First-principles data

Ti4IrCu (space group P4/mmm) by SevenNet-l3i5 (machine-learned potential) -> C44 56.29 GPa, Poisson's ratio ν_H in the Hill approximation 0.374, longitudinal sound speed in the polycrystalline material 4.940 km/s, transverse sound velocity v_t of the polycrystalline aggregate 2.213 km/s, Debye temperature Θ_D from the average sound velocity 296.6 K
barium zincate (space group P3_121) by HSE06 -> C44 41.99 GPa, Poisson's ratio ν_H in the Hill approximation 0.321, longitudinal sound speed in the polycrystalline material 4.937 km/s, transverse sound velocity v_t of the polycrystalline aggregate 2.534 km/s, Debye temperature Θ_D from the average sound velocity 329.7 K
Zr3Fe2Au (space group P4/mmm) by MACE-MPA-0 (machine-learned potential) -> C44 24.89 GPa, Poisson's ratio ν_H in the Hill approximation 0.376, longitudinal sound speed in the polycrystalline material 4.438 km/s, transverse sound velocity v_t of the polycrystalline aggregate 1.976 km/s, Debye temperature Θ_D from the average sound velocity 255.8 K
Pb4Cd2Se5Te (space group P-3m1) by PET-OMAD-S (machine-learned potential) -> C44 31.03 GPa, Poisson's ratio ν_H in the Hill approximation 0.320, longitudinal sound speed in the polycrystalline material 3.138 km/s, transverse sound velocity v_t of the polycrystalline aggregate 1.615 km/s, Debye temperature Θ_D from the average sound velocity 179.3 K
MgSc3Pd2 (space group P4/mmm) by MACE-MPA-0 (machine-learned potential) -> C44 34.67 GPa, Poisson's ratio ν_H in the Hill approximation 0.323, longitudinal sound speed in the polycrystalline material 4.372 km/s, transverse sound velocity v_t of the polycrystalline aggregate 2.236 km/s, Debye temperature Θ_D from the average sound velocity 276.2 K
YScCS (space group P6_3mc) by PET-OMat-S (machine-learned potential) -> C44 76.10 GPa, Poisson's ratio ν_H in the Hill approximation 0.216, longitudinal sound speed in the polycrystalline material 7.087 km/s, transverse sound velocity v_t of the polycrystalline aggregate 4.264 km/s, Debye temperature Θ_D from the average sound velocity 542.8 K
NbV4Fe5 (space group P4/mmm) by PET-OMat-S (machine-learned potential) -> C44 79.53 GPa, Poisson's ratio ν_H in the Hill approximation 0.338, longitudinal sound speed in the polycrystalline material 6.286 km/s, transverse sound velocity v_t of the polycrystalline aggregate 3.108 km/s, Debye temperature Θ_D from the average sound velocity 449.4 K
PtPd5 (space group P-6m2) by EAM (force field) -> C44 38.15 GPa, Poisson's ratio ν_H in the Hill approximation 0.380, longitudinal sound speed in the polycrystalline material 4.551 km/s, transverse sound velocity v_t of the polycrystalline aggregate 2.005 km/s, Debye temperature Θ_D from the average sound velocity 274.4 K
InGa3N2As2 (space group R3m) by PBEsol -> C44 30.48 GPa, Poisson's ratio ν_H in the Hill approximation 0.302, empirical Vickers hardness estimate 6.024 GPa, longitudinal sound speed in the polycrystalline material 4.894 km/s, transverse sound velocity v_t of the polycrystalline aggregate 2.604 km/s, Debye temperature Θ_D from the average sound velocity 332.3 K
LaAuPH (space group P3m1) by PET-OMat-S+D3(BJ) (machine-learned potential) -> C44 58.54 GPa, Poisson's ratio ν_H in the Hill approximation 0.269, longitudinal sound speed in the polycrystalline material 4.201 km/s, transverse sound velocity v_t of the polycrystalline aggregate 2.362 km/s, Debye temperature Θ_D from the average sound velocity 303.5 K
Sc4Y4As4Bi3Sb (space group R3m) by PBEsol -> C44 59.77 GPa, Γ-point frequency of the computational cell's topmost phonon branch 231.5 1/cm, ΔE_mix vs. R3m ScYAsSb and R3m ScYAsBi 1.193 meV atom⁻¹, Poisson's ratio ν_H in the Hill approximation 0.270, longitudinal sound speed in the polycrystalline material 4.384 km/s, transverse sound velocity v_t of the polycrystalline aggregate 2.461 km/s
CdGaSbTe (space group R3m) by PBEsol -> C44 18.65 GPa, Poisson's ratio ν_H in the Hill approximation 0.297, longitudinal sound speed in the polycrystalline material 3.596 km/s, transverse sound velocity v_t of the polycrystalline aggregate 1.932 km/s, Debye temperature Θ_D from the average sound velocity 203.9 K
ZrTiNi2Ge2 (space group R3m) by MACE-MPA-0 (machine-learned potential) -> C44 62.53 GPa, Poisson's ratio ν_H in the Hill approximation 0.295, longitudinal sound speed in the polycrystalline material 5.802 km/s, transverse sound velocity v_t of the polycrystalline aggregate 3.127 km/s, Debye temperature Θ_D from the average sound velocity 411.4 K
Sr2OPo (space group P4/nmm) by PET-MAD-S 1.6+D3(BJ) (machine-learned potential) -> C44 13.93 GPa, Poisson's ratio ν_H in the Hill approximation 0.303, longitudinal sound speed in the polycrystalline material 3.605 km/s, transverse sound velocity v_t of the polycrystalline aggregate 1.918 km/s, Debye temperature Θ_D from the average sound velocity 211.7 K
MoBiF6 (space group R-3) by PET-OMat-S (machine-learned potential) (remark: doubtful: it relaxed to a cell whose proportions differ from the given one's by over 8%) -> C44 20.68 GPa, Poisson's ratio ν_H in the Hill approximation -0.119, longitudinal sound speed in the polycrystalline material 2.288 km/s, transverse sound velocity v_t of the polycrystalline aggregate 1.701 km/s, Debye temperature Θ_D from the average sound velocity 202.7 K
Pd2Sn (space group P-62m) by PET-OMAD-S (machine-learned potential) -> C44 59.08 GPa, Poisson's ratio ν_H in the Hill approximation 0.352